DFT results

crystal; symmetry; case; method; result
orthorhombic CrInS₃; Cmc2₁; atomically thin sheet, 1 monolayer; PBEsol+DMFT; "largest lasting moment of a d shell in the paramagnet 3.146 μB; largest instantaneous moment of a d shell 3.349 μB"
Co3PtNi3; P63/m; -; EAM (force field); volume 11 Å³/atom
monoclinic Cd₄Se₂STe; Cm; -; DFT (PBEsol); formation energy -0.5 eV/atom
(100)-oriented tetragonal Al₈In surface; I4/mmm; 8.8 Å thick; r2SCAN meta-GGA; density of states within about 0.2 eV of the Fermi level 0.354 states/eV per atom
Al4NPAs2; Pmm2; -; revTPSS; density of states within about 0.4 eV of the Fermi level 0.046 states/eV per atom
(110)-oriented fluorite NpO₂ surface; -; 7.5 Å thick; HSE06 hybrid DFT; net magnetic moment 1.0 μB/atom
Hf5ZrTi2N4; P1; B substituting for N (next to 3 Hf, 2 Ti and 1 Zr), 1 in 12; HSE06 hybrid DFT; density of states within about 0.4 eV of the Fermi level 0.328 states/eV per atom
trigonal ZnHg₂SeTe₂; P3m1; neutral vacancy on the selenium sublattice, 24-atom supercell, referenced to the pure elements; DFT-LDA; formation energy 1.9 eV